Calculated properties

Crystal; Symmetry; Method; Formation energy [eV per atom]
NaAuC2N2; R-3; GGA-PBE; -0.10